Simulation summary

r2SCAN+rVV10 predicts that Rb2KInSb2 in Ibam has a Vzz at the Sb nucleus of -26.3 ×10²¹ V/m², an electric field gradient asymmetry η at the antimony nucleus of 0.14, a Sb NQCC (absolute value) of 345 MHz and a highest pure quadrupole resonance frequency of antimony of 103 MHz.